First-principles data

Task: estimate the r²SCAN result for orthorhombic Li₂InAsS₄ (Imma).
Answer: effective electron mass in the c direction 0.46 m0, electron effective mass m_e* along the b direction 0.56 m0 and a-axis electron effective mass 0.67 m0

Q: What does r2SCAN+U give for V4O5F7 (P1)?
A: The effective mass of electrons at an angle of 5° to the crystallographic b axis is 0.92 m0 and the effective mass m_n* for electrons 4° away from [10−1] is 3.0 m0.

Task: estimate the r²SCAN result for As2Te2O9 (Cc).
Answer: m_e* (19° from [100]) 0.67 m0, electron effective mass m_e* along the b direction 0.83 m0 and m_e* (19° from c*) 2.0 m0

Q: What does r2SCAN+U give for monoclinic Rb₆ZnCoO₅ (Cm)?
A: The effective mass m_n* for electrons 8° away from [101] is 0.41 m0, the electron effective mass m_e* along the b direction is 0.42 m0 and the effective mass m_n* for electrons 6° away from [10−1] is 0.51 m0.

Q: What does r2SCAN+rVV10 give for orthorhombic Ba₅In₂As₆ (Pbam)?
A: The effective electron mass in the c direction is 0.21 m0, the electron effective mass m_e* along the b direction is 0.32 m0 and the a-axis electron effective mass is 1.6 m0.

Q: What does r2SCAN+rVV10 give for orthorhombic Cs₂LiAlSb₂ (Ibam)?
A: The a-axis electron effective mass is 0.39 m0, the effective electron mass in the c direction is 0.44 m0 and the electron effective mass m_e* along the b direction is 1.6 m0.

Q: What does r2SCAN+rVV10 give for orthorhombic CsK₂Sn₂Br₇ (Imm2)?
A: The a-axis electron effective mass is 0.13 m0 and the effective electron mass in the c direction is 1.5 m0.

Q: What does r²SCAN give for hexagonal Eu₃WO₆(BO₃) (P6₃)?
A: The effective electron mass in the c direction is 17 m0.

Task: estimate the r2SCAN+U result for La2NiPtO6 (P21/c).
Answer: electron effective mass m_e* along the b direction 1.8 m0, electron effective mass at 3° from the c axis 1.9 m0 and CB effective mass m_e* at 3° from the a* direction 2.0 m0

Task: estimate the r²SCAN result for rhombohedral SrTcF₆ (R-3).
Answer: electron effective mass in the ab plane 7.9 m0 and effective electron mass in the c direction 7.7 m0

Q: What does r2SCAN+rVV10 give for monoclinic K2TeBr6 (P21/c)?
A: The electron effective mass m_e* along the b direction is 0.60 m0, the m_e* (16° from c*) is 0.74 m0 and the m_e* (16° from [100]) is 1.2 m0.

Task: estimate the r2SCAN+rVV10 result for C12H9Cl4N2O2 (P-1).
Answer: m_e* (9° from [100]) 4.7 m0 and effective mass m_n* for electrons 14° away from [110] 15 m0

Q: What does r²SCAN give for Na3Sc3PuS8 (R-3m)?
A: The electron effective mass in the ab plane is 5.0 m0.

Q: What does r2SCAN+rVV10 give for triclinic C₉H₁₄BrCl₃ (P-1)?
A: The m_e* (13° from [100]) is 3.4 m0, the effective mass m_n* for electrons 16° away from [011] is 4.0 m0 and the effective mass m_n* for electrons 20° away from [01−1] is 13 m0.

Q: What does r2SCAN+rVV10 give for triclinic C₁₂H₂₈O₄P₂S₄ (P-1)?
A: The m_e* (18° from [100]) is 43 m0.

Task: estimate the r²SCAN result for orthorhombic SrPbGa₄O₈ (Imm2).
Answer: electron effective mass m_e* along the b direction 0.81 m0, effective electron mass in the c direction 1.1 m0 and a-axis electron effective mass 1.6 m0